Computed values

- antipolar orthorhombic Pbca ZrO₂ with an ytterbium cation fraction of 18.8% and a compensating oxygen-vacancy concentration of 4.69% of O sites, stress-free, Zr₂₆Yb₆O₆₁ SQS supercell, one configuration: GGA-PBEsol (remark: not checked against measurements; the polar phase is strongly distorted; a more distorted form of the stress-free antipolar phase is lower) energy above the polar orthorhombic phase (Pca2_1) 0.5 meV per formula unit
- Yb-doped m-ZrO₂ (P21/c), 6.25 cat% Yb, with 1.56% compensating O vacancies, stress-free, Zr₃₀Yb₂O₆₃ SQS supercell, one configuration: DFT-LDA (remark: not checked against measurements) energy above the polar orthorhombic phase (Pca2_1) -33.0 meV per formula unit
- titanium-doped HfO₂, orthorhombic, space group Pbcn (No. 60), 3.12% cation-site doping, stress-free, Hf₃₁TiO₆₄ SQS supercell, one configuration: r²SCAN (remark: not checked against measurements) energy above the polar orthorhombic phase (Pca2_1) 10.9 meV per formula unit
- non-polar orthorhombic (Pbcn) HfO2 with N on 3.12% of the anion sites and compensating vacancies on 1.56% of the O sites, stress-free, Hf32O61N2 cell: HSE06 on r2SCAN+rVV10 geometries (remark: not checked against measurements) energy above the polar orthorhombic phase (Pca2_1) 30.3 meV per formula unit
- Yb-doped m-Hf₀.₅Zr₀.₅O₂ (P21/c), 18.8 cat% Yb, with 4.69% compensating O vacancies, stress-free, Hf₁₃Zr₁₃Yb₆O₆₁ SQS supercell, one configuration: DFT-LDA (remark: not checked against measurements; the polar phase is strongly distorted; the monoclinic phase is strongly distorted) energy above the polar orthorhombic phase (Pca2_1) -9.6 meV per formula unit
- monoclinic (P21/c) ZrO2 with Y on 6.25% of the cation sites and Ta on 6.25% of the cation sites, stress-free, one quasi-random Zr28Y2Ta2O64 cell: r²SCAN (remark: not checked against measurements) energy above the polar orthorhombic phase (Pca2_1) -44.2 meV per formula unit
- antipolar Pbca ZrO₂ co-doped with 6.25% La and 3.12% Ce on the cation sublattice and charge-compensated by 1.56% vacancies on the O sublattice, stress-free, Zr₂₉La₂CeO₆₃ SQS supercell, one configuration: DFT-LDA (remark: not checked against measurements) energy above the polar orthorhombic phase (Pca2_1) -4.1 meV per formula unit
- antipolar orthorhombic (Pbca) ZrO2 with La on 12.5% of the cation sites and Nb on 12.5% of the cation sites, stress-free, one quasi-random Zr24La4Nb4O64 cell: GGA-PBEsol (remark: not checked against measurements; the polar phase is strongly distorted) energy above the polar orthorhombic phase (Pca2_1) 4.6 meV per formula unit